- CaHfF6 (P3): DFT (r2SCAN) atomic volume 19.7 A^3/atom